## CaNi3(10-11) (space group R-3m), outermost layer half a layer of Ca, subsurface Ni
r²SCAN results
change in distance of the outermost Ca atoms from the slab midplane on relaxation: -0.14 Å